* InAlTeO<sub>6</sub> in P312: a calculation of effective masses (r2SCAN on HSE06's structure, without spin-orbit coupling) (remark: or more) vertical energy gap from the conduction band edge to the next band up 5.00 eV, r2SCAN minimum direct CB1–CB2 splitting near the CBM 5.00 eV
* AlSnAsO<sub>6</sub> in P312: a calculation of effective masses (r2SCAN on HSE06's structure, without spin-orbit coupling) (remark: or more) vertical energy gap from the conduction band edge to the next band up 5.00 eV